formula	system	functional	remark	result
Si0.5Ge0.5(100)-(2×1), with one H on each dimer atom	etch step (*GeH)(*Si)2SiF + HF(g) → (*Si)2SiF2 + *GeH2 (HF breaking the Si-Ge dimer bond), at the Si that starts bonded to F at 1.62, Si at 2.35, Si at 2.36 and Ge at 2.46 Å, whose 2.46 Å bond breaks, 1.22 nm² cell	HSE06-D3(BJ)//r2SCAN+rVV10	not checked against measurements; one random arrangement of the alloy	ΔE_ads prior to reaction (< 0 when bound) -0.34 eV; ΔE (separated reactants → product) -1.33 eV
Cu (111) surface, no adsorbates	etch step CH3Cl(g) → CH3 (on 3 Cu) + Cl (on 3 Cu) (CH3Cl breaking its C-Cl bond), surface unit cell of 0.88 nm²	rev-vdW-DF2//r2SCAN+rVV10	not checked against measurements	ΔE_ads before reaction (negative if bound) -0.30 eV; ΔE_rxn (separated reactants → product) -1.10 eV
Si(111), with one OH on each top Si atom	reaction O-H* + SiMe3(NMe2) → O-SiMe3* + HNMe2 (first ligand exchange), 1.15 nm² cell	rev-vdW-DF2//r2SCAN+rVV10	not checked against measurements	adsorption energy of the reactant before it reacts (negative values mean binding) -0.72 eV; ΔE_rxn from the separated reactants to the separated products -0.80 eV; product-complex energy relative to the separated reactants (products adsorbed, not yet desorbed) -1.17 eV; desorption energy of the gas-phase product 0.37 eV
α-cristobalite SiO2(101) with 2.4 OSiMe3 and 2.4 OH per nm²	etch step (*O)Si(CH3)3 + SF4(g) → (*O)SiF(CH3)2 + CH3(SF3)(g) (SF4 replacing CH3), 1.63 nm² cell	r2SCAN+rVV10	not checked against measurements	ΔE_ads before reaction (negative if bound) -0.34 eV; ΔE_rxn (separated reactants → separated products) -1.94 eV; energy of the separated products relative to the separated reactants, at the most favourable site found -2.17 eV; final-state energy before desorption, relative to the separated reactants -2.55 eV
4H-SiC(0001) with all surface Si atoms passivated by one OH each	etch step (*C)3Si(OH) + HF(g) → (*C)3SiF + H2O(g) (HF replacing OH), 0.98 nm² supercell	HSE06-D3(BJ)//r2SCAN+rVV10	not checked against measurements; on the hexagonally stacked one of this polytype's two terraces	ΔE_ads prior to reaction (< 0 when bound) -0.48 eV; ΔE (separated reactants → separated products) -0.10 eV; adsorbed product complex energy with respect to the isolated reactants -0.56 eV; desorption energy E_des of the volatile product 0.45 eV
H-covered diamond(111)	reaction H(g) + H* → H2(g) (abstraction by a radical) at a surface C atom, surface cell area 0.88 nm²	RPBE//r2SCAN+rVV10	not checked against measurements	adsorption energy of the reactant before it reacts (negative values mean binding) 0.07 eV; ΔE_rxn from the separated reactants to the separated products -0.36 eV; product-complex energy relative to the separated reactants (products adsorbed, not yet desorbed) -0.33 eV; desorption energy of the gas-phase product -0.03 eV
fluorinated wurtzite ZnO (10-10) surface with an F coverage of 11.9 nm⁻²	ligand transfer F* + B(CH3)3 → CH3* + BF(CH3)2, which hands CH3 to a top Zn atom (originally bonded to 4 F and 1 O), surface unit cell of 1.34 nm²	rev-vdW-DF2//r2SCAN+rVV10	not checked against measurements; the surface is metastable, as it has a lower form	ΔE_ads before reaction (negative if bound) -0.33 eV; ΔE_rxn (separated reactants → separated products) -0.12 eV; final-state energy before desorption, relative to the separated reactants -0.52 eV; desorption energy of the volatile product 0.40 eV; ΔE (separated reactants → separated products, most stable surface structure found) -0.30 eV
β-Si3N4(0001) with OH and NH coverages of 6.0 and 6.0 nm⁻²	etch step (*N)2(*NH)Si(OH) + HF(g) → (*N)2SiF(OH)···*NH2 (HF adding across the Si-N back bond (to *NH), with a neighbouring group of the surface as the proton's relay), 1.50 nm² supercell	RPBE//r2SCAN+rVV10	not checked against measurements; the surface is metastable, as it has a lower form	ΔE_ads prior to reaction (< 0 when bound) -0.21 eV; ΔE (separated reactants → product) 0.98 eV; reaction energy ΔE at the best site identified (product minus isolated reactants) 0.84 eV
bare monoclinic HfO2(-111)	reaction ZrCl4 → ZrCl3* + Cl* (dissociative adsorption), 1.31 nm² cell	r2SCAN+rVV10	not checked against measurements	adsorption energy of the reactant before it reacts (negative values mean binding) -3.48 eV; reaction energy ΔE, separated reactants → product -3.19 eV
hydroxylated monoclinic ZrO2(001), with 7.5 bridging OH per nm²	reaction O-H* + HfCp(NMe2)3 → O-Hf(C5H5)(NMe2)2* + HNMe2 (first ligand exchange), 1.07 nm² surface cell	rev-vdW-DF2//r2SCAN+rVV10	not checked against measurements; a ligand has slipped in that state	ΔE_ads of the pre-reaction complex (negative when bound) -0.97 eV